Simulation summary

Compound  Space group  Theory  Remark  CsTe–RbTe mixing energy (Pbam endmembers as reference) [meV per atom]
CsRb3Te4  Pm, #6  HSE06  doubtful: it includes the strain energy of another functional's geometry  3.592